Simulation summary

| crystal | space group | system | theory | remark | formation enthalpy [eV per atom] |
|---|---|---|---|---|---|
| TaS2 | R-3m | sheet, 1 layer | PBE+D3(BJ) | - | -1.03 |
| monoclinic SnPbSi4Ge6 | Cm | - | r2SCAN meta-GGA | doubtful: it includes the strain energy of another functional's geometry | 0.09 |
| rhombohedral AgBiPI | R3m | - | r2SCAN meta-GGA | doubtful: it includes the strain energy of another functional's geometry | -0.08 |
| GaB3Sb2P2 | Cmm2 | - | DFT (PBEsol) | - | 0.19 |